First-principles data

Q: What does harmonic transition-state theory on r2SCAN+rVV10//rev-vdW-DF2 give for C2H2* → CHC* + H* on Mo(110) precovered with 10.7 O/nm² (A = 1.12 nm²) (remark: the same calculation in rev-vdW-DF2 missed its lab check on clean surfaces' barriers; the layer has a lower arrangement that the search missed; the layer rearranges into a higher form than its reference, and a lower one may exist; any barrier to entering the layer is left out)?
A: The log10 of the reaction probability per collision from the gas (300 °C, if the layer doesn't block it) is 0.0.